Relaxed structures from a DFT study of Zn on B's site at the coherent twin boundary on (111) in BAs (F-43m); a rotation twin

They can include metastable forms, forms that only their symmetry keeps from distorting, and reference structures, such as a clean host or a free molecule. Many lattices were held, and may come from another functional. Learned potentials proposed many of the starting structures, and made any amorphous part.

A periodic cell with the fault and a point defect at one site (144 As, 143 B and 1 Zn atoms, charge -1), relaxed in r2SCAN:
288
Lattice="10.1538 -5.8623 0 0 11.7246 0 0 0 33.2042" pbc="T T T"
As 5.067 -2.926 2.033
As 8.459 -2.932 2.044
As 3.384 0.003 2.044
As 6.769 0 2.047
As 1.694 2.93 2.044
As 5.086 2.937 2.033
As 8.463 2.93 2.044
As -0.001 5.852 2.033
As 3.384 5.862 2.047
As 6.769 5.865 2.044
As 1.69 8.792 2.044
As -0.001 0 2.053
B 6.752 -3.898 2.714
B 1.693 -0.977 2.743
B 5.074 -0.974 2.734
B 8.46 -0.98 2.734
B -0.001 1.955 2.743
B 3.401 1.964 2.714
B 6.772 1.956 2.734
B 1.692 4.882 2.734
B 5.079 4.888 2.734
B 8.46 4.885 2.743
B 0 7.798 2.714
B 3.381 7.818 2.734
As 6.75 -3.897 4.776
As 1.691 -0.976 4.818
As 5.074 -0.973 4.809
As 8.46 -0.982 4.809
As 0 1.953 4.818
As 3.404 1.965 4.775
As 6.774 1.955 4.809
As 1.694 4.881 4.809
As 5.08 4.889 4.809
As 8.463 4.886 4.818
As 0 7.794 4.776
As 3.379 7.817 4.809
B 8.421 -4.862 5.469
B 3.383 -1.953 5.503
B 6.762 -1.951 5.496
B 1.733 1 5.469
B 5.083 0.982 5.496
B 8.462 0.969 5.496
B 0 3.907 5.503
B 3.392 3.912 5.496
B 6.771 3.909 5.503
B 1.691 6.832 5.496
B 5.07 6.844 5.496
B 0 9.724 5.47
As 8.308 -4.797 7.514
As 1.846 1.066 7.513
As 0 9.594 7.514
As 3.373 -1.948 7.578
As 6.744 -1.927 7.576
As 8.451 0.941 7.576
As 5.114 0.986 7.576
As 0 3.895 7.578
As 3.41 3.936 7.576
As 6.781 3.915 7.578
As 1.703 6.804 7.576
As 5.041 6.848 7.576
B 5.066 -2.924 8.262
B 8.416 -2.895 8.255
Zn 0.001 0.001 8.286
B 3.439 0.022 8.255
B 6.77 0 8.262
B 5.089 2.938 8.262
B 8.454 2.874 8.255
B 1.739 2.967 8.255
B 0 5.849 8.262
B 3.385 5.863 8.262
B 6.715 5.884 8.256
B 1.701 8.736 8.255
As 5.075 -2.93 10.361
As 8.458 -2.939 10.361
As 3.38 0.008 10.361
As 6.77 0 10.363
As 1.697 2.923 10.361
As 5.08 2.933 10.361
As 8.471 2.931 10.361
As 0.001 5.86 10.361
As 3.385 5.862 10.363
As 6.774 5.87 10.361
As 1.684 8.794 10.361
As 0.001 0 10.564
B 8.448 -4.877 11.12
B 3.382 -1.952 11.053
B 6.771 -1.956 11.061
B 1.707 0.985 11.12
B 5.075 0.977 11.061
B 8.463 0.979 11.061
B 0 3.904 11.053
B 3.384 3.906 11.061
B 6.773 3.91 11.053
B 1.692 6.841 11.061
B 5.079 6.839 11.061
B 0 9.754 11.12
As 3.383 -1.952 13.128
As 6.767 -1.954 13.135
As 5.079 0.98 13.135
As 8.464 0.975 13.135
As 0.001 3.906 13.128
As 3.389 3.908 13.135
As 6.772 3.91 13.128
As 1.691 6.837 13.135
As 5.076 6.842 13.135
As 8.44 -4.872 13.168
As 1.716 0.99 13.168
As 0.001 9.745 13.168
B 1.695 -0.978 13.834
B 5.076 -0.975 13.823
B 8.462 -0.979 13.823
B 0.001 1.956 13.834
B 6.772 1.955 13.823
B 1.693 4.883 13.823
B 5.079 4.887 13.823
B 8.46 4.884 13.834
B 3.383 7.817 13.823
B 6.756 -3.9 13.851
B 3.399 1.962 13.851
B 0.001 7.801 13.851
As 6.761 -3.903 15.912
As 1.695 -0.978 15.903
As 5.076 -0.976 15.897
As 8.462 -0.978 15.897
As 0.001 1.957 15.903
As 3.394 1.96 15.912
As 6.771 1.955 15.897
As 1.693 4.884 15.897
As 5.079 4.886 15.897
As 8.46 4.884 15.903
As 0.001 7.806 15.912
As 3.384 7.818 15.897
B 5.072 -2.928 16.598
B 8.46 -2.93 16.594
B 0 0 16.591
B 3.387 0.001 16.594
B 6.77 0 16.588
B 1.695 2.932 16.594
B 5.083 2.934 16.598
B 8.462 2.929 16.594
B 0 5.856 16.598
B 3.385 5.862 16.588
B 6.768 5.864 16.594
B 1.692 8.792 16.594
As 5.074 -2.929 18.666
As 8.461 -2.93 18.664
As 0 0 18.661
As 3.386 0 18.664
As 6.769 0 18.66
As 1.693 2.932 18.664
As 5.08 2.933 18.666
As 8.461 2.931 18.664
As 0 5.859 18.665
As 3.385 5.863 18.66
As 6.768 5.863 18.664
As 1.693 8.793 18.664
B 8.461 -4.885 19.353
B 3.383 -1.953 19.357
B 6.768 -1.953 19.354
B 1.692 0.977 19.353
B 5.078 0.978 19.354
B 8.461 0.976 19.354
B 0 3.907 19.357
B 3.386 3.909 19.354
B 6.771 3.909 19.357
B 1.692 6.838 19.353
B 5.076 6.84 19.354
B 0 9.771 19.353
As 8.461 -4.885 21.424
As 3.383 -1.953 21.425
As 6.769 -1.953 21.424
As 1.692 0.977 21.424
As 5.077 0.977 21.424
As 8.461 0.977 21.424
As 0 3.908 21.425
As 3.385 3.909 21.424
As 6.77 3.909 21.425
As 1.692 6.839 21.424
As 5.076 6.84 21.424
As 0 9.771 21.424
B 6.769 -3.908 22.114
B 1.692 -0.977 22.115
B 5.076 -0.977 22.114
B 8.461 -0.977 22.114
B -0.001 1.954 22.115
B 3.384 1.954 22.114
B 6.769 1.954 22.114
B 1.692 4.885 22.114
B 5.077 4.886 22.114
B 8.461 4.886 22.115
B 0 7.816 22.114
B 3.384 7.817 22.114
As 6.768 -3.908 24.183
As 1.691 -0.976 24.183
As 5.076 -0.976 24.183
As 8.461 -0.977 24.183
As -0.001 1.954 24.183
As 3.384 1.955 24.183
As 6.769 1.954 24.183
As 1.692 4.886 24.183
As 5.076 4.886 24.183
As 8.461 4.886 24.183
As -0.001 7.817 24.183
As 3.384 7.817 24.183
B 5.076 -2.931 24.874
B 8.461 -2.931 24.874
B -0.001 0 24.875
B 3.384 0 24.874
B 6.768 0 24.874
B 1.691 2.931 24.874
B 5.076 2.931 24.874
B 8.461 2.932 24.874
B -0.001 5.862 24.874
B 3.384 5.863 24.874
B 6.769 5.863 24.874
B 1.691 8.794 24.874
As 10.153 -5.862 26.965
As 5.076 -2.931 26.966
As 8.461 -2.931 26.966
As 3.383 0 26.966
As 6.768 0 26.965
As 10.153 0 26.966
As 1.691 2.931 26.966
As 5.076 2.931 26.966
As 8.46 2.932 26.966
As 3.383 5.863 26.965
As 6.768 5.863 26.966
As 1.691 8.794 26.966
B 6.768 -3.908 27.661
B 1.691 -0.976 27.66
B 5.076 -0.977 27.661
B 8.46 -0.977 27.661
B -0.001 1.954 27.661
B 3.384 1.954 27.661
B 6.768 1.954 27.661
B 1.692 4.886 27.661
B 5.076 4.886 27.661
B 8.461 4.886 27.66
B -0.001 7.817 27.661
B 3.384 7.817 27.661
As 6.768 -3.908 29.729
As 10.153 -3.909 29.727
As 1.69 -0.977 29.727
As 5.075 -0.977 29.727
As 8.46 -0.977 29.727
As 3.383 1.954 29.729
As 6.768 1.954 29.727
As 10.153 1.954 29.729
As 1.691 4.885 29.727
As 5.076 4.886 29.727
As 8.461 4.886 29.727
As 3.383 7.817 29.727
B 8.461 -4.885 30.418
B 3.382 -1.953 30.414
B 6.768 -1.953 30.417
B 10.153 -1.956 30.414
B 1.691 0.977 30.418
B 5.076 0.977 30.417
B 8.46 0.977 30.417
B 3.384 3.909 30.417
B 6.77 3.909 30.414
B 10.153 3.909 30.418
B 1.691 6.839 30.417
B 5.076 6.84 30.417
As 8.461 -4.885 32.489
As 3.381 -1.952 32.483
As 6.767 -1.954 32.488
As 10.153 -1.957 32.483
As 1.691 0.977 32.489
As 5.077 0.978 32.488
As 8.461 0.976 32.488
As 3.385 3.909 32.488
As 6.771 3.91 32.483
As 10.153 3.909 32.489
As 1.691 6.838 32.488
As 5.075 6.84 32.488
B 5.07 -2.927 33.17
B 8.461 -2.931 33.177
B -0.001 0 33.182
B 3.383 0 33.177
B 6.768 0 33.178
B 1.691 2.931 33.177
B 5.082 2.935 33.17
B 8.461 2.932 33.177
B -0.001 5.856 33.17
B 3.384 5.863 33.178
B 6.769 5.863 33.177
B 1.691 8.794 33.177

A periodic cell with the fault and a point defect at one site (144 As, 143 B and 1 Zn atoms, charge -1), relaxed in r2SCAN:
288
Lattice="10.1538 -5.8623 0 0 11.7246 0 0 0 33.2042" pbc="T T T"
As 5.074 -2.931 2.045
As 8.461 -2.931 2.048
As -0.001 0 2.05
As 3.383 0 2.05
As 6.767 0.001 2.045
As 10.152 -0.001 2.045
As 5.076 2.931 2.049
As 8.462 2.931 2.045
As 3.384 5.861 2.045
As 6.769 5.863 2.045
As 1.691 8.793 2.048
As 1.691 2.931 2.05
B 6.766 -3.906 2.733
B 1.691 -0.977 2.741
B 5.076 -0.977 2.736
B 8.458 -0.976 2.733
B -0.001 1.954 2.741
B 3.383 1.954 2.741
B 6.771 1.956 2.733
B 1.691 4.886 2.736
B 5.079 4.887 2.733
B 8.46 4.885 2.736
B -0.001 7.813 2.733
B 3.384 7.814 2.733
As 6.765 -3.906 4.803
As 1.692 -0.977 4.814
As 5.077 -0.977 4.807
As 8.457 -0.975 4.803
As 0 1.954 4.814
As 3.384 1.954 4.815
As 6.772 1.957 4.803
As 1.692 4.886 4.807
As 5.08 4.888 4.803
As 8.46 4.885 4.807
As -0.001 7.812 4.802
As 3.384 7.812 4.803
B 6.768 -1.953 5.499
B 10.146 -1.948 5.49
B 1.692 0.977 5.519
B 5.085 0.981 5.49
B 8.461 0.977 5.495
B 3.392 3.915 5.49
B 6.769 3.909 5.499
B 10.152 3.899 5.489
B 1.692 6.839 5.499
B 5.076 6.84 5.495
B 8.452 6.843 5.49
B 3.386 9.761 5.49
As 6.772 -1.955 7.573
As 10.148 -1.942 7.554
As 1.692 0.978 7.597
As 5.089 0.977 7.555
As 8.461 0.978 7.567
As 3.39 3.92 7.555
As 6.766 3.907 7.573
As 10.146 3.898 7.554
As 1.692 6.843 7.573
As 5.076 6.84 7.567
As 8.449 6.839 7.554
As 3.392 9.761 7.555
B 3.423 -0.021 8.231
B 1.692 2.976 8.231
B 10.115 5.841 8.23
B 8.466 -2.933 8.258
B 6.777 0 8.264
B 10.15 0.008 8.264
B 5.072 2.929 8.258
B 8.457 2.925 8.264
B 3.388 5.871 8.264
B 6.761 5.862 8.264
B 1.692 8.799 8.258
B 5.082 8.787 8.264
As 3.545 -0.092 10.292
As 1.693 3.117 10.293
As 9.993 5.771 10.292
As 8.473 -2.937 10.356
As 6.808 -0.004 10.365
As 10.14 0.037 10.365
As 5.066 2.926 10.357
As 8.438 2.902 10.365
As 3.4 5.899 10.365
As 6.731 5.858 10.365
As 1.693 8.807 10.356
As 5.101 8.764 10.365
B 6.781 -1.96 11.049
B 10.143 -1.899 11.043
B 5.13 0.96 11.043
B 6.758 3.902 11.049
B 10.111 3.872 11.043
B 3.395 3.964 11.043
B 8.409 6.822 11.043
B 1.692 6.853 11.049
B 3.427 9.735 11.043
Zn 1.692 0.977 11.059
B 8.461 0.978 11.059
B 5.077 6.84 11.059
As 8.466 -4.887 13.125
As 6.775 -1.956 13.125
As 3.386 -1.948 13.125
As 5.074 0.975 13.125
As 8.462 0.978 13.132
As 0.005 3.907 13.125
As 3.38 3.908 13.125
As 6.764 3.906 13.125
As 1.693 6.847 13.125
As 5.077 6.84 13.132
As 0 9.776 13.125
As 1.693 0.978 13.325
B 6.774 -3.91 13.821
B 5.081 -0.978 13.817
B 8.467 -0.978 13.821
B 6.765 1.952 13.821
B 1.692 4.89 13.817
B 5.072 4.884 13.821
B 8.459 4.884 13.817
B 0 7.823 13.821
B 3.385 7.823 13.821
B 10.139 -3.899 13.876
B 3.4 1.964 13.876
B 1.693 10.731 13.876
As 6.769 -3.906 15.898
As 10.131 -3.894 15.928
As 5.078 -0.977 15.893
As 8.46 -0.977 15.898
As 3.408 1.968 15.928
As 6.77 1.957 15.898
As 1.693 4.887 15.893
As 5.079 4.886 15.898
As 8.461 4.886 15.893
As 0.002 7.816 15.898
As 3.384 7.816 15.898
As 1.693 10.722 15.928
B 5.076 -2.931 16.587
B 8.449 -2.923 16.614
B 3.388 -0.001 16.594
B 6.769 0.002 16.587
B 1.692 2.935 16.594
B 5.09 2.939 16.614
B 8.463 2.932 16.587
B 0 5.862 16.587
B 3.386 5.862 16.587
B 6.77 5.864 16.587
B 10.151 5.862 16.594
B 1.693 8.779 16.614
As 5.076 -2.93 18.661
As 8.453 -2.926 18.676
As 3.387 -0.001 18.664
As 6.769 0.001 18.661
As 1.693 2.934 18.664
As 5.086 2.937 18.676
As 8.462 2.932 18.661
As 0 5.862 18.661
As 3.385 5.862 18.661
As 6.77 5.863 18.661
As 10.152 5.862 18.664
As 1.693 8.784 18.675
B 8.46 -4.884 19.357
B 6.764 -1.951 19.362
B 10.152 -1.953 19.357
B 1.692 0.977 19.353
B 5.079 0.978 19.357
B 8.462 0.977 19.352
B 3.386 3.91 19.357
B 6.775 3.912 19.362
B 1.692 6.833 19.362
B 5.077 6.84 19.352
B 0 9.769 19.357
B 3.385 9.769 19.357
As 8.461 -4.886 21.427
As 3.385 -1.955 21.427
As 6.766 -1.952 21.429
As 1.692 0.977 21.424
As 5.078 0.977 21.427
As 8.461 0.977 21.424
As 0 3.909 21.427
As 3.385 3.909 21.427
As 6.772 3.91 21.429
As 1.692 6.835 21.429
As 5.077 6.839 21.424
As -0.001 9.77 21.427
B 6.768 -3.908 22.117
B 1.692 -0.977 22.116
B 5.075 -0.977 22.12
B 8.46 -0.977 22.117
B 0 1.954 22.116
B 3.384 1.954 22.116
B 6.77 1.954 22.117
B 1.692 4.883 22.12
B 5.077 4.886 22.117
B 8.463 4.886 22.12
B 0 7.815 22.117
B 3.384 7.815 22.117
As 1.692 -0.978 24.185
As 5.076 -0.977 24.188
As 8.461 -0.977 24.185
As 0 1.953 24.185
As 3.384 1.953 24.185
As 6.769 1.953 24.185
As 1.692 4.884 24.188
As 5.077 4.885 24.186
As 8.462 4.885 24.188
As -0.001 7.815 24.185
As 3.384 7.815 24.186
As 6.768 7.816 24.186
B 8.461 -2.932 24.877
B 0 0 24.878
B 3.383 0 24.878
B 6.769 -0.001 24.878
B 1.692 2.93 24.878
B 5.076 2.93 24.877
B 8.461 2.93 24.878
B -0.001 5.861 24.878
B 3.384 5.861 24.878
B 6.769 5.862 24.878
B 1.692 8.793 24.877
B 5.076 8.793 24.878
As 8.461 -2.932 26.969
As 3.384 -0.001 26.969
As 6.768 -0.001 26.97
As 1.691 2.93 26.969
As 5.076 2.93 26.969
As 8.46 2.93 26.97
As -0.001 5.861 26.97
As 3.384 5.861 26.97
As 6.768 5.861 26.97
As 1.691 8.793 26.969
As 5.076 8.792 26.97
As -0.001 11.724 26.969
B 6.769 -3.909 27.665
B 5.076 -0.978 27.665
B 8.461 -0.978 27.665
B -0.001 1.953 27.665
B 3.384 1.953 27.665
B 6.768 1.953 27.665
B 1.691 4.884 27.665
B 5.076 4.884 27.665
B 8.461 4.884 27.665
B -0.001 7.816 27.665
B 3.384 7.816 27.665
B 1.692 10.747 27.665
As 10.153 -3.909 29.731
As 5.076 -0.978 29.732
As 8.46 -0.978 29.732
As 3.383 1.953 29.732
As 6.768 1.953 29.732
As 10.153 1.954 29.731
As 1.691 4.884 29.732
As 5.076 4.884 29.732
As 8.46 4.884 29.732
As 3.383 7.816 29.732
As 6.768 7.816 29.732
As 1.691 10.747 29.731
B 8.461 -4.886 30.421
B 3.383 -1.954 30.421
B 6.768 -1.955 30.421
B 1.691 0.976 30.422
B 5.075 0.976 30.421
B 8.46 0.976 30.42
B -0.001 3.907 30.421
B 3.383 3.907 30.421
B 6.768 3.907 30.421
B 1.691 6.839 30.421
B 5.076 6.839 30.421
B -0.001 9.77 30.421
As 8.461 -4.886 32.491
As 3.383 -1.954 32.491
As 6.768 -1.955 32.491
As 10.153 -1.955 32.491
As 1.691 0.977 32.492
As 5.075 0.977 32.491
As 8.46 0.977 32.49
As 3.383 3.907 32.491
As 6.768 3.908 32.491
As 1.691 6.839 32.491
As 5.076 6.839 32.49
As -0.001 9.77 32.491
B 5.075 -2.931 33.179
B 8.461 -2.932 33.181
B -0.001 0 33.182
B 3.383 0 33.182
B 6.767 0 33.179
B 10.153 -0.001 33.179
B 1.691 2.931 33.182
B 5.075 2.931 33.182
B 8.461 2.931 33.179
B 3.384 5.861 33.179
B 6.769 5.862 33.179
B 1.691 8.794 33.181

A periodic cell with the fault and a point defect at one site (144 As, 143 B and 1 Zn atoms, charge -1), relaxed in r2SCAN:
288
Lattice="10.1538 -5.8623 0 0 11.7246 0 0 0 33.2042" pbc="T T T"
As 8.44 -2.919 2.01
As 6.766 0.004 2.046
As 10.151 -0.005 2.046
As 5.097 2.943 2.009
As 8.466 2.932 2.046
As 3.386 5.858 2.046
As 6.772 5.866 2.046
As 1.692 8.77 2.01
As 5.072 8.794 2.046
As 0 0 2.053
As 3.383 0 2.053
As 1.692 2.93 2.053
B 6.763 -3.904 2.733
B 10.111 -3.884 2.702
B 5.075 -0.977 2.738
B 8.454 -0.974 2.733
B 3.427 1.978 2.702
B 6.775 1.959 2.733
B 1.692 4.884 2.738
B 5.083 4.888 2.733
B 8.462 4.886 2.738
B 0.001 7.809 2.733
B 3.383 7.809 2.733
B 1.692 10.699 2.702
As 9.997 -3.818 4.746
As 3.541 2.044 4.746
As 1.692 10.567 4.746
As 5.067 -0.972 4.814
As 8.437 -0.951 4.815
As 10.143 1.92 4.815
As 6.804 1.961 4.815
As 1.692 4.874 4.814
As 5.101 4.911 4.815
As 8.471 4.89 4.814
As 3.395 7.782 4.815
As 6.734 7.824 4.815
B 6.759 -1.948 5.501
B 10.112 -1.919 5.492
Zn 1.692 0.977 5.494
B 5.129 0.996 5.492
B 8.462 0.977 5.498
B 3.427 3.944 5.492
B 6.78 3.914 5.501
B 10.144 3.853 5.492
B 1.692 6.827 5.501
B 5.077 6.839 5.498
B 8.409 6.858 5.492
B 3.395 9.716 5.492
As 8.467 -4.882 7.577
As 3.379 -1.952 7.577
As 6.765 -1.952 7.578
As 5.072 0.98 7.577
As 8.462 0.977 7.575
As 0 3.901 7.577
As 3.385 3.901 7.577
As 6.774 3.91 7.578
As 1.693 6.833 7.578
As 5.077 6.839 7.575
As 0.006 9.773 7.577
As 1.693 0.976 7.756
B 8.459 -2.93 8.273
B 3.396 -0.006 8.327
B 6.766 0.004 8.27
B 10.152 -0.006 8.27
B 1.693 2.943 8.327
B 5.08 2.933 8.273
B 8.468 2.931 8.27
B 3.388 5.856 8.27
B 6.773 5.867 8.27
B 10.144 5.856 8.327
B 1.693 8.789 8.273
B 5.071 8.794 8.27
As 5.078 -2.933 10.368
As 8.464 -2.933 10.371
As 3.404 -0.011 10.404
As 6.772 0 10.368
As 5.076 2.93 10.371
As 8.462 2.929 10.368
As 1.693 2.952 10.404
As 0 5.863 10.368
As 3.387 5.863 10.368
As 6.769 5.862 10.368
As 10.136 5.851 10.404
As 1.693 8.795 10.371
B 6.771 -1.955 11.066
B 10.149 -1.948 11.083
B 1.693 0.976 11.076
B 5.086 0.978 11.083
B 8.462 0.976 11.066
B 3.391 3.915 11.082
B 6.769 3.907 11.066
B 10.151 3.899 11.082
B 1.693 6.84 11.066
B 5.078 6.839 11.066
B 8.453 6.84 11.082
B 3.389 9.762 11.082
As 8.457 -4.883 13.145
As 6.77 -1.954 13.136
As 10.15 -1.951 13.145
As 1.693 0.977 13.141
As 5.083 0.979 13.145
As 8.463 0.977 13.136
As 3.391 3.911 13.145
As 6.771 3.908 13.136
As 1.694 6.838 13.136
As 5.078 6.839 13.136
As 0.001 9.764 13.144
As 3.386 9.764 13.144
B 6.767 -3.907 13.833
B 5.078 -0.978 13.83
B 8.459 -0.976 13.833
B -0.001 1.954 13.831
B 3.387 1.954 13.831
B 6.773 1.955 13.833
B 1.693 4.885 13.83
B 5.081 4.886 13.833
B 8.462 4.884 13.83
B 0.001 7.812 13.833
B 3.386 7.812 13.833
B 1.693 10.745 13.831
As 6.768 -3.907 15.901
As 1.693 -0.978 15.9
As 5.078 -0.978 15.9
As 8.461 -0.976 15.902
As 0 1.954 15.9
As 3.386 1.954 15.9
As 6.772 1.955 15.902
As 1.693 4.885 15.9
As 5.08 4.886 15.902
As 8.462 4.885 15.9
As 0.001 7.814 15.901
As 3.386 7.814 15.901
B 5.077 -2.932 16.593
B 8.461 -2.931 16.591
B 0 -0.001 16.591
B 3.386 -0.001 16.591
B 6.769 0 16.593
B 1.693 2.931 16.591
B 5.079 2.931 16.591
B 8.463 2.931 16.593
B 0 5.861 16.593
B 3.386 5.861 16.593
B 6.77 5.863 16.593
B 1.693 8.792 16.591
As 5.077 -2.931 18.662
As 8.462 -2.931 18.661
As 0 0 18.661
As 3.385 0 18.661
As 6.769 0 18.662
As 1.693 2.931 18.661
As 5.078 2.931 18.661
As 8.462 2.931 18.662
As 0 5.862 18.662
As 3.385 5.862 18.662
As 6.77 5.862 18.662
As 1.693 8.793 18.661
B 8.462 -4.885 19.352
B 3.384 -1.954 19.352
B 6.769 -1.954 19.352
B 1.692 0.977 19.351
B 5.077 0.977 19.352
B 8.462 0.977 19.352
B 0 3.908 19.352
B 3.385 3.908 19.352
B 6.77 3.908 19.352
B 1.693 6.839 19.352
B 5.077 6.839 19.352
B 0.001 9.77 19.352
As 8.461 -4.885 21.422
As 3.384 -1.954 21.422
As 6.769 -1.954 21.422
As 1.692 0.977 21.421
As 5.077 0.977 21.422
As 8.461 0.977 21.422
As 0 3.908 21.421
As 3.384 3.908 21.421
As 6.769 3.908 21.421
As 1.692 6.839 21.422
As 5.077 6.839 21.422
As 0 9.77 21.421
B 6.769 -3.908 22.112
B 1.692 -0.977 22.111
B 5.076 -0.977 22.112
B 8.461 -0.977 22.112
B 0 1.954 22.111
B 3.384 1.954 22.111
B 6.769 1.954 22.112
B 1.692 4.885 22.111
B 5.077 4.885 22.112
B 8.461 4.885 22.111
B 0 7.816 22.112
B 3.384 7.816 22.112
As 6.769 -3.908 24.18
As 1.692 -0.977 24.179
As 5.076 -0.977 24.18
As 8.461 -0.977 24.18
As -0.001 1.954 24.179
As 3.384 1.954 24.179
As 6.768 1.954 24.18
As 1.692 4.885 24.18
As 5.076 4.885 24.18
As 8.461 4.885 24.18
As 0 7.816 24.18
As 3.384 7.816 24.18
B 5.076 -2.931 24.871
B 8.461 -2.931 24.872
B 0 0 24.87
B 3.383 0 24.87
B 6.769 0 24.871
B 1.692 2.93 24.87
B 5.076 2.931 24.872
B 8.461 2.931 24.871
B -0.001 5.862 24.871
B 3.384 5.862 24.871
B 6.768 5.862 24.871
B 1.691 8.794 24.872
As 5.075 -2.931 26.962
As 8.461 -2.931 26.964
As 0 0 26.961
As 3.382 0 26.961
As 6.768 0 26.962
As 10.153 0 26.962
As 1.691 2.93 26.961
As 5.076 2.931 26.964
As 8.461 2.931 26.962
As 3.384 5.862 26.962
As 6.768 5.862 26.962
As 1.691 8.793 26.964
B 6.768 -3.908 27.658
B 1.691 -0.977 27.658
B 5.074 -0.976 27.654
B 8.46 -0.977 27.658
B 0 1.954 27.658
B 3.383 1.954 27.658
B 6.769 1.954 27.658
B 10.153 1.954 27.658
B 1.691 4.883 27.654
B 5.076 4.886 27.658
B 8.462 4.886 27.654
B 3.384 7.816 27.658
As 6.767 -3.908 29.725
As 1.691 -0.977 29.727
As 5.073 -0.975 29.719
As 8.459 -0.977 29.725
As -0.001 1.954 29.727
As 3.383 1.954 29.727
As 6.769 1.955 29.725
As 1.691 4.882 29.719
As 5.077 4.886 29.725
As 8.463 4.887 29.719
As -0.001 7.815 29.725
As 3.383 7.815 29.725
B 8.461 -4.885 30.413
B 3.384 -1.954 30.413
B 6.762 -1.951 30.407
B 1.691 0.977 30.419
B 5.076 0.977 30.413
B 8.461 0.977 30.415
B -0.001 3.908 30.413
B 3.383 3.908 30.413
B 6.775 3.912 30.406
B 10.153 3.908 30.413
B 1.691 6.832 30.407
B 5.076 6.839 30.415
As 8.46 -4.883 32.484
As 10.151 -1.955 32.484
As 6.758 -1.949 32.473
As 1.691 0.977 32.493
As 5.076 0.979 32.484
As 8.461 0.977 32.488
As 3.386 3.907 32.484
As 6.778 3.914 32.473
As 1.691 6.828 32.473
As 5.076 6.839 32.488
As 0.001 9.769 32.484
As 3.382 9.769 32.484
B 8.443 -2.921 33.153
B 3.385 -0.001 33.182
B 6.766 0.002 33.175
B 10.152 -0.003 33.175
B 1.692 2.932 33.182
B 5.094 2.941 33.153
B 8.464 2.932 33.175
B 3.385 5.859 33.175
B 6.771 5.864 33.175
B 10.152 5.862 33.182
B 1.692 8.773 33.153
B 5.073 8.794 33.175
